Formula & Space group & Case & Theory & Mean electron mass [m_e] \\
\hline
RbLuS2 & R-3m & on the lattice of CsLuS2 & PBE & 0.54 \\